First-principles data

Crystal, Symmetry, System, Method, Result
Au2Sn2BO5(BO3), "P2_1, no. 4", -, r2SCAN+rVV10, formation enthalpy -1.6 eV atom⁻¹
TaW2N5, "C2/m, no. 12", -, r2SCAN meta-GGA, average volume per atom 12 Å³ per atom
TaVMn2Sb2, "P-4m2, no. 115", -, r2SCAN meta-GGA, theoretical band gap 0.0 eV
BaLaYMnO6, P21, -, r2SCAN+U, formation enthalpy -3.2 eV atom⁻¹
ScNiZn3Bi4, P3, -, r2SCAN+rVV10, density ρ 8.99 g/cm^3; formation energy ΔEcp relative to the most competing phases 91 meV/atom; cohesive energy (E_coh) 2.90 eV atom⁻¹; density of states at the Fermi level 0.36 per eV per atom
BaGa3SbO5, Imma, -, r2SCAN meta-GGA, density ρ 5.18 g/cm^3; formation energy ΔEcp relative to the most competing phases 281 meV/atom; cohesive energy (E_coh) 4.54 eV atom⁻¹; density of states at the Fermi level 0.12 per eV per atom
Ra2Ge, "Fm-3m, no. 225", (331) face, r2SCAN meta-GGA, work function Φ 2.2 eV
YMnNiSi2, "P4/nmm, no. 129", -, r2SCAN meta-GGA, density ρ 5.43 g/cm^3; formation energy ΔEcp relative to the most competing phases -5 meV/atom; cohesive energy (E_coh) 5.02 eV atom⁻¹; density of states at the Fermi level 0.39 per eV per atom
Sc2Cr3O6(O2)3, "P1, no. 1", -, r2SCAN meta-GGA, density ρ 4.14 g/cm^3; cohesive energy (E_coh) 5.05 eV atom⁻¹
TcAu2Tl5, "P2_1/m, no. 11", -, r2SCAN meta-GGA, formation enthalpy 0.0 eV atom⁻¹
YRhZn, "Pnma, no. 62", -, r2SCAN meta-GGA, shear modulus of elasticity 31 GPa; modulus of elasticity 86 GPa
Tl4SnS4, "C2/m, no. 12", (20-3) face, r2SCAN+rVV10, γ_surf 0.3 J/m^2